Calculated properties

Co–Ba pair (neutral atoms, isolated), lowest electronic state found, relative to the separated-atom limit / scalar-relativistic Hartree-Fock (remark: not checked against measurements) / E_int at R = 1.3 Å 41.10 eV / E_int at R = 1.4 Å 28.10 eV / E_int at R = 1.5 Å 20.03 eV / E_int at R = 1.6 Å 14.70 eV / E_int at R = 1.8 Å 8.681 eV / E_int at R = 2 Å 5.905 eV
AlH3 on Rh(111) / rev-vdW-DF2 (remark: this method missed its lab check) / adsorbate binding energy (negative = attractive) -3.74 eV / reaction energy for formation from Al(s) and H2(g) -2.36 eV
3C-silicon carbide (#216), silicon vacancy, 3C polytype, charge -1, spin 3/2, about Td symmetry, nucleus: Si with 4 C at 1.89 Å, 3.46 Å from the atom with the most spin, mean of 12 alike / r2SCAN on HSE06 geometries / Voronoi spin population of the atom -0.001 electrons
the aqueous equilibrium [TeO2(OH)]⁻ + H2O ⇌ [TeO2(OH)2]²⁻ + H⁺ / ωB97M-V/C-PCM//B3LYP-D4 with no outer waters and a literature proton hydration energy (remark: the same calculation in ωB97M-V/SMD missed its lab check) / negative base-10 logarithm of the acid dissociation constant at 25 °C 22.0
hydrogenated amorphous silicon carbide (SiC:H) with 42% H (modelled as Si40C44H60), one NO molecule, at one cell's bottleneck, in a ring of 9 Si and 9 C atoms, centred 1.84 Å from the nearest atom of the undisturbed glass, closest contact N to H 1.84 Å / transition-state theory on r2SCAN+rVV10 (remark: not checked against measurements; the glass is a bond-switching model; the search can miss sites where the gas takes an electron or reacts; for the intact gas, which may also react with the glass; uncertain by an order of magnitude or more; a real film may be far more permeable) / log10 of that cell's dilute-gas permeability in mol/(m s Pa) at 25 °C -39.1 / log10 of that cell's dilute-gas permeability in mol/(m s Pa) at 200 °C -30.5 / log10 of that cell's dilute-gas permeability in mol/(m s Pa) at 400 °C -26.1
monoclinic CoI2 (cobalt(II) iodide) (#12) / optB88-vdW//rev-vdW-DF2 (remark: open d shells are described poorly without a U; only collinear orders in a small cell were searched) / total magnetization per formula unit 0.42 Bohr magnetons / maximum atomic magnetic moment μ_max 1.52 Bohr magnetons
an isolated pair of neutral Au and Tl atoms, lowest electronic state found / scalar-relativistic r2SCAN / energy separation of the two lowest-lying electronic configurations found at an internuclear distance of 0.5 Å 0.80 eV / energy separation of the two lowest-lying electronic configurations found at an internuclear distance of 0.6 Å 0.05 eV / energy separation of the two lowest-lying electronic configurations found at an internuclear distance of 0.7 Å 0.93 eV / energy separation of the two lowest-lying electronic configurations found at an internuclear distance of 0.8 Å 0.96 eV / energy separation of the two lowest-lying electronic configurations found at an internuclear distance of 1.4 Å 0.07 eV / energy separation of the two lowest-lying electronic configurations found at an internuclear distance of 1.5 Å 0.39 eV
cubic Al3Sc (scandium trialuminide) (#221), random substitution of scandium by aluminum, 23% of Sc sites, equivalent to 5.8 per 100 total lattice sites, no thermal vibrations, isotropic average / LDA + Kubo-Greenwood on PBEsol geometries (remark: not checked against measurements) / residual electrical resistivity 45.6 micro-ohm cm / residual resistivity per unit defect concentration 7.9 μΩ cm per % of sites
gaseous ZrEtCl2⁻, singlet, rearranged, anion of: dichloro(ethyl)zirconium / ωB97X-D3(BJ) (remark: a ground state's spin is unsure) / net Hirshfeld charge on the Zr atom 0.06 e / per-atom Cl Hirshfeld charge -0.35 e
gaseous [Ta(NH2)5]2 / PBE0-D3(BJ) / magnitude of the dipole moment 0.05 D / energy of the highest occupied molecular orbital -5.99 eV / calculated H-L gap 5.57 eV / E_ZPVE 682.2 kJ mol⁻¹ / S⦵(298 K) 616 J/(mol K) / harmonic frequency of the strongest IR band 663 cm⁻¹
Al(110) surface carrying 2.2 adsorbed bromine atoms per nm², with no termination before adsorption, 0.90 nm² surface cell / r2SCAN+rVV10 (remark: from a provisional projection) / mean ICOHP per Br–Al bond, added Br with 1 Al neighbours -6.15 eV / ICOBI bond index of the Br–Al bonds, averaged over added Br with Al coordination number 1 0.85
Ag–Sb pair (neutral atoms, isolated), positive sign corresponds to δ+ on Sb, lowest electronic state obtained / scalar-relativistic r2SCAN / dipole at 1.4 Å internuclear separation 0.03 D / dipole at 1.5 Å internuclear separation -0.47 D / dipole at 1.6 Å internuclear separation -0.88 D / dipole at 1.8 Å internuclear separation -1.48 D / dipole at 2 Å internuclear separation -1.84 D / dipole at 2.2 Å internuclear separation -2.03 D